Computed values

We ran r2SCAN+D3(BJ) on Sn$_3$S$_2$Se$_2$Te$_2$ in P3m1, No. 156 (33% unlike-species pairs, P3m1 ordering) and found that its volume is 27.2 Å³ per atom.

When TiSi in Cmmm, No. 65 is calculated with r2SCAN+rVV10, the volume is 14.3 Å³ per atom.

We ran DFT-PBEsol on NbZr$_3$CN$_3$ in P4/mmm, No. 123 and found that its elastic stiffness c33 is 645.1 GPa, its elastic stiffness c44 is 145.0 GPa, its polycrystalline Poisson's ratio ν (Hill average) is 0.237, its polycrystalline longitudinal sound velocity is 8.284 km/s, its polycrystalline transverse sound velocity is 4.866 km/s and its elastic Debye temperature θ$_D$ is 708.5 K.

We ran PET-MAD-S 1.6 (machine-learned potential) on TiRh2Al5 in Cm (+1.6% uniaxial strain along [001]) and found that its volume is 15.0 Å³ per atom.

When RuOCl$_2$ in Immm, No. 71 (at 2 GPa) is calculated with r2SCAN+D3(BJ), the computed bandgap is 0.00 eV.

We ran HISS+SOC on CuSc$_6$TeSe in P-62m, No. 189 and found that its computed bandgap is 0.00 eV.

We ran DFT-r2SCAN on Rh$_{10}$WCr in Cm, No. 8 and found that its average DOS within approximately ±0.4 eV of the Fermi level is 1.055 states/eV per atom.

When Ru$_3$NbO$_8$ in C2/m, No. 12 (+2% (001) biaxial strain) is calculated with revTPSS, the average DOS within approximately ±0.4 eV of the Fermi level is 0.676 states/eV per atom.

We ran DFT-PBEsol on PdNi$_5$Ge$_3$ in Amm2, No. 38 and found that its average DOS within approximately ±0.2 eV of the Fermi level is 0.295 states/eV per atom.

We ran r2SCAN+rVV10 on HfSi$_4$C$_3$Ge$_2$ in Imm2, No. 44 and found that its average DOS within approximately ±0.2 eV of the Fermi level is 0.218 states/eV per atom.

We ran TASK on orthorhombic TiBaO$_3$ (+1.8% shear deformation between [001] and [010]) and found that its electron band mass is 0.88 m₀. Experiment gives unstrained TiBaO3 (phase not stated) an electron mass of 10 m_e (smallest effective mass, slightly oxygen-deficient).

When MnMg$_2$N$_3$ in P-1, No. 2 is calculated with DFT-HSE06, the highest spin moment of any atom is 1.709 μB.